DFT results

HSE06 on r2SCAN geometries predicts that a Zn atom (bonded to 4 O at 1.94 to 2.05 Å) in In-Ga-Zn oxide (amorphous, 1:3:2 metal atomic ratio) (pristine, quenched model 3) (remark: such values missed their lab check; a learned potential made the glass) has a quadrupole coupling C_Q of ⁶⁷Zn of 14.1 MHz.

ωB97M-V//ωB97X-D3(BJ) predicts that the gas-phase dissociation IrOBr3⁻ → IrOBr2⁻ + Br (remark: not checked against measurements) has a dissociation energy at 0 K of 2.33 eV.

PBEsol predicts that polar orthorhombic (Pca21) HfO2 with Mg on 3.12% of the cation sites and compensating vacancies on 1.56% of the O sites ((001) film at +1% biaxial strain, one quasi-random Hf31MgO63 cell, uniform polarization reversal through the tetragonal structure) (remark: the same calculation in r2SCAN+rVV10 missed its lab check; the tetragonal structure is distorted; real films switch at far lower fields) has an intrinsic coercive field from the path's steepest slope (forward) of 17.1 MV/cm and an intrinsic coercive field from the path's steepest slope (backward) of 13.5 MV/cm.

rev-vdW-DF2 predicts that COOH on the Co/Si-terminated (110) surface of CoSi2 has a shortest bond from adsorbate O to surface Si of 1.80 Å, a shortest bond from adsorbate C to surface Co of 1.86 Å, a shortest bond from adsorbate C to surface Si of 2.37 Å, a longest O-C bond length within the adsorbate of 1.33 Å and a O-H bond length within the adsorbate of 0.98 Å.

CCSD(T)//ωB97X-D3(BJ) gives the gas-phase dissociative electron attachment e⁻ + AlMe2(OSiH3) → AlMe(OSiH3) + CH3⁻ (remark: not checked against measurements) a thermochemical threshold energy at 0 K of 3.48 eV.

optB88-vdW on rev-vdW-DF2 geometries predicts that an ordered monolayer of the amine C8H19N (R-NH2 → RNH2*, R = octyl) on Mo(110) (clean surface) (4.77 molecules/nm², 1 per cell) (remark: not checked against measurements) has a reaction energy per molecule (from the uncoated surface and the gas, negative if favourable) of -1.87 eV.

r2SCAN+rVV10 predicts that the reaction SiH2Cl2(g) → SiHCl2* + H* (dissociative adsorption) at the two atoms of one dimer (bare Ge and bare Ge) on clean Ge(001)-(2×1) under −3.0% biaxial strain (2.41 nm² slab cell) (remark: this method missed its lab check on barriers) has an activation barrier (from the adsorbed state) of 0.58 eV, a transition-state energy (relative to the separated reactants) of 0.14 eV, a reverse barrier of 1.90 eV and an overall barrier (largest rise from any state to a later one) of 0.58 eV.

r2SCAN predicts that diffusion of the Al vacancy along the Σ5 (210)[001] symmetric tilt grain boundary in CsCl-type RuAl (remark: not checked against measurements; not relaxed in its magnetic state) has a migration barrier in the easiest direction minus the bulk's of -1.03 eV and a migration barrier in the easiest direction minus the bulk's, plus the segregation energy of -2.06 eV.

r2SCAN predicts that a Ga vacancy with added 2 H near the interface of amorphous SiO2 on amorphous InGaZnO4 (model 2) (2.4 angstroms inside the InGaZnO4 (amorphous) from interface 1) (remark: one site in one model; a metastable level in HSE06; includes a wider rearrangement of the stack; the same calculation in HSE06 missed its lab check) has a transition level above valence band of amorphous InGaZnO4 (0/-1) of 0.16 eV.

r2SCAN predicts that Sb substituting for Si at the coincidence interface of Si-terminated CoSi2(111) with Si-terminated 3C-SiC(111) (most stable site, one solute atom per 1.10 nm², matched at 9:13 surface cells, rotated by 13.9°, SiC strained by 1.5% and 1.5%) (remark: an idealized interface, with no sites tried inside the SiC) has a shortest Sb-Co distance from the solute of 2.40 Å, a shortest Sb-Si distance from the solute of 2.46 Å, a shortest Sb-C distance from the solute of 3.25 Å, a Bader charge of the Sb solute of -0.06 e, a Hirshfeld magnetic moment of the Sb solute of 0.00 μB and a Voronoi volume of the Sb solute of 16.7 Å³.

r2SCAN predicts that an O atom (bonded to 1 In, 1 Ga and 1 Zn; 2.87 Å from the defect) at interstitial H (charge -1; as a hydroxyl; nearest metals Ga at 2.4 Å, In at 2.7 Å, Ga at 2.7 Å, In at 2.9 Å and Ga at 3.2 Å) in a-InGaZnO4 model prepared by cooling at 3 K/ps (remark: such values missed their lab check; a learned potential made the glass; it may ionize in a larger cell; metals trap two of the electrons, and in HSE06 such forms are almost never as stable as charge +1) has a quadrupole coupling C_Q of ¹⁷O of 5.23 MHz and a field-gradient asymmetry η of 0.17.

PBE0-D3(BJ) predicts that the gas-phase reaction CoF2 → CoF + F has a bond dissociation enthalpy at 298 K of 521.8 kJ/mol and a reaction entropy at 298 K and 1 bar of 130 J/(mol K).

PBE0-D3(BJ)//ωB97X-D3(BJ) gives S⁻ production by DEA to gas-phase SeS2 with SeS as the neutral fragment (remark: not checked against measurements) a thermochemical threshold energy at 0 K of 0.34 eV.

r2SCAN+rVV10 predicts that an O atom (in C2H7OSi; bonded to H and Si; accepting an H bond from O) of the adsorbed product of the step O-SiMe2(NMe2)* + H2O → O-SiMe2(OH)* + HNMe2 (earlier: SiMe2(NMe2)2 binds at O-H and loses NMe2 as HNMe2) on a-SiO2 (4.1 OH/nm²) (at a coverage of 0.69/nm²) (remark: one small patch, and a learned potential made the glass; the surface is metastable, as it has a lower form; the product may have lower forms) has a bond length O-H of 0.96 Å, a bond length O-Si of 1.67 Å, a hydrogen-bond length from H to its acceptor (accepted from O) of 1.67 Å and a height above the adsorbate-free surface's top heavy atom of -0.6 Å.

PBEsol on r2SCAN+rVV10 geometries gives Ti in place of Al at the 180° domain wall on (10-10) in wurtzite AlN (the zigzag inversion boundary IDB*, charge +1, one defect per 93 Å² of wall, wall moving held flat) (remark: not checked against measurements) a barrier for the same area of wall without the defect of 2.868 eV.

PBE0-D3(BJ) predicts that the gas-phase reaction CoCp(C2H4)2 + H2 → CoH(C2H4)2 + CpH has a magnitude of the transition state's imaginary frequency of 996 cm-1, a H-H distance in the transition state (breaking bond) of 1.129 Å, a Co-C distance in the transition state (breaking bond) of 2.266 Å, a C-H distance in the transition state (forming bond) of 1.418 Å and a Co-H distance in the transition state (forming bond) of 1.538 Å.

optB88-vdW//r2SCAN+rVV10 predicts that tetrakis(dimethylamido)hafnium adsorbed on a full inhibitor layer of pivalic acid (bound by tBuCOOH → C5H9O2* + ½ H2; 3.4 per nm²), less one molecule per cell, on bare (111) face of copper (lateral cell area: 1.48 nm²) (remark: not checked against measurements; the inhibitors move aside, over an unknown barrier) has a molecular adsorption energy (negative if bound) of -1.32 eV.

r2SCAN+rVV10 gives a free-standing (110) film of 4 cation layers cut from rutile (P42/mnm) GeO2 (2×1 cell, with 1 H2O taken up on each face per 36 Å² cell) (remark: this method missed its lab check) a surface energy (mean of both faces, relative to the crystal and free H2O at 0 K) of 0.71 J/m² and an energy change from the bare film (per H2O taken up, negative if favorable) of -1.585 eV.

harmonic transition-state theory on rev-vdW-DF2 gives *SiCl3N(C(CH3)(NCH3))(CH3) → *SiCl2N(C(CH3)(NCH3))(CH3) + *Cl on δ-Ni2Si(100) (Ni-term., b < a < c) (remark: this method missed its lab check on barriers; DFT didn't follow the whole path) a log10 of the backward rate constant in s⁻¹ (300 °C, per site at unit coverages) of -3.9 and a log10 of the reaction probability per collision from the gas (300 °C) of 0.0.

a mean-field microkinetic model on rev-vdW-DF2 (worse than guessing on published processes) predicts that thermal ALD of Al3Sc on Al/Sc-terminated Al3Sc(111) from Sc(N(CH3)2)3, then AlI3, then H2 (doses: 10 Pa for 2 s then 100 Pa for 10 s then 100 Pa for 10 s, with 5 s purges) (remark: this model missed its lab check; growth from the precursor alone may be false; the model has no sink for the precursor's carbon, so any that stays limits growth; saturation is unsure, as dense layers rebuild the surface; no growth of Al3Sc, with solid ScN favoured; that may be false, as this functional puts deposition too far uphill) has a net Al growth per cycle (100 °C) of 0.00 atoms/nm² and a net Sc growth per cycle (100 °C) of 0.00 atoms/nm².

ωB97M-V//ωB97X-D3(BJ) predicts that the product complex of the gas-phase reaction SiCl3(CH2CH2CH3) + Si(NH2)(OSiH3)3 → SiCl2(NH2)(CH2CH2CH3) + SiCl(OSiH3)3 (singlet; second reactant: a molecular model of an amino group on oxide; surface modeled: silicon oxynitride) (remark: not checked against measurements) has an enthalpy at 298 K relative to the separated reactants of -30.9 kJ/mol.

r2SCAN ΔSCF on r2SCAN+rVV10 geometries gives a surface Ni atom (bonded to 5 Si, and to In of the adsorbate; 0.1 Å below the adsorbate-free surface's top heavy atom) beside intact adsorbed InMe3 on bare NiSi (010) substrate (Pnma axes, b < a, c) (at a coverage of 0.89/nm²) (remark: its lab check passed, but had no case like this; the thin slab distorts; the surface is metastable, as it has a lower form; partly dissociated, with a bond stretched by over 18%; its calibration, in a metal, may not carry over; at best metastable, as a reacted form is lower) a core-level Ni 2p3/2 binding energy (from the Fermi level, calibrated to one measured line) of 853.17 eV.

HSE06 on r2SCAN geometries predicts that shear displacement by [0001] across the (10-10) plane in InAs (P6_3mc, hexagonal) (interlayer distance across the slip plane: 2.49 Å) (remark: not checked against measurements; the cell has little or no gap; the true top may lie between two points) has a unstable stacking fault energy (relaxed only along the normal) of 1285 mJ/m².

rev-vdW-DF2 predicts that a bilayer of α-In2Se3-type Ga2Se3 (fourfold side down) on α-In2Se3-type Ga2Se3 (fourfold side up) midway between AcBbA BcCaB and AcBbA CaAbC stacking (sites lettered from the bottom, anions in capitals) (remark: not checked against measurements; sensitive to the choice of valence shells) has an energy relative to AcBbA BcCaB stacking of 15.51 meV per unit cell and an interlayer spacing between the facing atomic planes of 3.339 Å.